RuSi (ruthenium monosilicide) in Pm-3m, no. 221 / DFT (r2SCAN) / frozen-ion bulk modulus K (uniform strain): 280 GPa
glassy Ti42Si8N50, spin-restricted / DFT (r2SCAN) (remark: not checked against measurements; a learned potential made the glass; rough, from one cell) / bulk modulus: 180 GPa